Simulation summary

## C12H24Cl2N4NiO18Sr2 in P-1, #2
r²SCAN+U+rVV10 results
hole mass (at 8° from the normal to the ab plane): 5.8 m_e
hole mass (at 4° from a): 31 m_e

## Ba1 S3 in P21212, #18
r²SCAN+rVV10 results
shear modulus: 21.2 GPa
Young's modulus: 53.0 GPa
Poisson ratio: 0.25
density: 3.66 g/cm³
hydrostatic bulk modulus: 35.3 GPa
universal anisotropy index: 0.24
expt.: Ba1 S3 (P-421m): density = 3.94 g/cm³ (single crystal, X-ray density, X-ray diffraction)

## Ac1 Cs4 O12 Pa3 in Im-3m, #229
DFT-r2SCAN results
net spin moment (with spin-orbit coupling): 0.15 μB per formula unit

## Ba1 Pd1 Si2 Zn1 in I-4m2, #119
DFT-r2SCAN results
resistivity times mean free path along worst axis: 15.4 ×10⁻¹⁶ Ω m²

## Hf3Ir7Si4 in C2/m
DFT-r2SCAN results
mean Bader basin volume (Hf): 12.6 Å³
mean Bader basin volume (Ir): 19.6 Å³
mean Bader basin volume (Si): 9.4 Å³

## Al1 Gd1 Pt1 in Pnma, #62
DFT-r2SCAN results
elastic constant (C11): 163 GPa
elastic constant (C12): 88.2 GPa
elastic constant (C13): 91.3 GPa
elastic constant (C22): 178 GPa
elastic constant (C23): 95.0 GPa
elastic constant (C33): 163 GPa

## Cr1 Rh1 Ti2 in P4/mmm, #123
DFT-r2SCAN results
shear modulus: 77.4 GPa
Young's modulus: 201 GPa
Poisson ratio: 0.30
density: 7.22 g/cm³
hydrostatic bulk modulus: 168 GPa
universal anisotropy index: 0.24

## YAsS4 in P-1
r²SCAN+rVV10 results
mean Bader basin volume (Y): 14.7 Å³
mean Bader basin volume (As): 14.0 Å³
mean Bader basin volume (S): 29.6 Å³